r2SCAN meta-GGA run on polar o-HfO₂ with 6.25% of the cations replaced by Sc and 1.56% of the O sites left vacant as compensation, (111) layer strained biaxially by -3%, random alloy modelled by a single Hf₃₀Sc₂O₆₃ SQS, no domain walls, long axis as 1 and polarization direction as 3, fluorite taken as the nonpolar reference (remark: not checked against measurements) finished: piezoelectric constant e33 = -1.58 C/m², piezoelectric constant e31 = -0.93 C/m², piezoelectric constant e32 = -1.48 C/m², piezoelectric constant e15 = -0.09 C/m², piezoelectric constant e24 = 0.72 C/m²
r2SCAN meta-GGA run on polar o-ZrO₂ with 3.12% of the cations replaced by Ba and 1.56% of the O sites left vacant as compensation, stress-free, one Zr₃₁BaO₆₃ SQS, monodomain, 1 = long axis, 3 = polarization direction with fluorite as the nonpolar reference (remark: not checked against measurements) finished: piezoelectric constant e33 = -1.42 C/m², piezoelectric constant e31 = -1.92 C/m², piezoelectric constant e32 = -2.05 C/m², piezoelectric constant e15 = -0.33 C/m², piezoelectric constant e24 = 0.64 C/m²
r2SCAN+rVV10 run on wurtzite AlN with In on 8.33% of the cation sites and La on 8.33% of the cation sites, stress-free, one quasi-random Al40In4La4N48 cell, single domain (remark: not checked against measurements) finished: piezoelectric constant e33 = 1.46 C/m², piezoelectric constant e31 = -0.58 C/m², piezoelectric constant e15 = -0.48 C/m², piezoelectric constant e31,f of a clamped film = -1.06 C/m²
r2SCAN meta-GGA run on indium-doped wurtzite AlN (25% of cation sites) with dopants only in alternate basal planes, fully relaxed Al₃₆In₁₂N₄₈ supercell, single-domain (remark: not checked against measurements) finished: piezoelectric constant e33 = 1.14 C/m², piezoelectric constant e31 = -0.53 C/m², piezoelectric constant e15 = -0.37 C/m², piezoelectric constant e31,f of a clamped film = -0.86 C/m²
r2SCAN meta-GGA run on polar orthorhombic HfO₂ whose cation sites are 6.25% Gd and 6.25% Sc, with 3.12% of the O sites vacant to compensate, stress-free, one Hf₂₈Gd₂Sc₂O₆₂ SQS, monodomain, 1 = long axis, 3 = polarization direction with fluorite as the nonpolar reference (remark: not checked against measurements) finished: piezoelectric constant e33 = -1.04 C/m², piezoelectric constant e31 = -1.22 C/m², piezoelectric constant e32 = -1.26 C/m², piezoelectric constant e15 = -0.12 C/m², piezoelectric constant e24 = 0.57 C/m²
HSE06 hybrid DFT run on (Ca, Zr)-codoped w-AlN with Ca on 12.5% and Zr on 12.5% of cation sites, zero stress, single Al₃₆Ca₆Zr₆N₄₈ SQS, monodomain state (remark: not checked against measurements) finished: piezoelectric constant e33 = 1.99 C/m², piezoelectric constant e31 = -0.66 C/m², piezoelectric constant e15 = -0.28 C/m², piezoelectric constant e31,f of a clamped film = -1.64 C/m²
r2SCAN meta-GGA run on polar o-HfO₂ with 12.5% of the cations replaced by Y and 3.12% of the O sites left vacant as compensation, (001) layer strained biaxially by 0%, random alloy modelled by a single Hf₂₈Y₄O₆₂ SQS, no domain walls, long axis as 1 and polarization direction as 3, fluorite taken as the nonpolar reference (remark: not checked against measurements) finished: piezoelectric constant e33 = -0.77 C/m², piezoelectric constant e31 = -0.76 C/m², piezoelectric constant e32 = -1.06 C/m², piezoelectric constant e15 = 0.02 C/m², piezoelectric constant e24 = 0.60 C/m²
r2SCAN meta-GGA run on polar Pca2₁ orthorhombic HfO₂, (111) film, -1% biaxial strain, single domain, axis 1 = long axis, axis 3 ∥ P (fluorite reference) (remark: not checked against measurements) finished: piezoelectric constant e33 = -1.38 C/m², piezoelectric constant e31 = -1.53 C/m², piezoelectric constant e32 = -1.45 C/m², piezoelectric constant e15 = -0.22 C/m², piezoelectric constant e24 = 0.66 C/m²
HSE06 hybrid DFT run on Si-substituted Pca2₁ Hf₀.₅Zr₀.₅O₂, 3.12% of cation sites, stress-free, one Zr₁₆Hf₁₅SiO₆₄ SQS, monodomain, 1 = long axis, 3 = polarization direction with fluorite as the nonpolar reference (remark: not checked against measurements) finished: piezoelectric constant e33 = -1.11 C/m², piezoelectric constant e31 = -1.92 C/m², piezoelectric constant e32 = -1.54 C/m², piezoelectric constant e15 = -0.26 C/m², piezoelectric constant e24 = 0.65 C/m²
DFT-LDA run on Sc-doped wurtzite GaN with Sc on 33.3% of cation sites, (0001) film, 0% epitaxial strain, one Ga₃₂Sc₁₆N₄₈ SQS supercell, single-domain state (remark: not checked against measurements) finished: piezoelectric constant e33 = 1.83 C/m², piezoelectric constant e31 = -0.58 C/m², piezoelectric constant e15 = -0.28 C/m², piezoelectric constant e31,f of a clamped film = -1.62 C/m²
r2SCAN+rVV10 run on (Ca, Zr)-codoped w-AlN with Ca on 25% and Zr on 25% of cation sites, zero stress, single Al₂₄Ca₁₂Zr₁₂N₄₈ SQS, monodomain state (remark: not checked against measurements) finished: piezoelectric constant e33 = 2.88 C/m², piezoelectric constant e31 = -0.50 C/m², piezoelectric constant e15 = -0.30 C/m², piezoelectric constant e31,f of a clamped film = -2.60 C/m²
r2SCAN+rVV10 run on polar orthorhombic (Pca21) ZrO2 with Sc on 6.25% of the cation sites and compensating vacancies on 1.56% of the O sites, (001) film at 0% biaxial strain, one quasi-random Zr30Sc2O63 cell, single domain, axis 1 the long one and 3 along the polarization as counted from fluorite (remark: not checked against measurements) finished: piezoelectric constant e33 = -1.43 C/m², piezoelectric constant e31 = -1.36 C/m², piezoelectric constant e32 = -1.72 C/m², piezoelectric constant e15 = -0.20 C/m², piezoelectric constant e24 = 0.71 C/m²